optB88-vdW//rev-vdW-DF2 gives the reaction W(N(CH3)2)* → W* + N(CH3)2* on Si-terminated tetragonal WSi2(112) (remark: this method puts whole depositions too far uphill) a reaction energy for separately adsorbed reactants and products of 0.60 eV.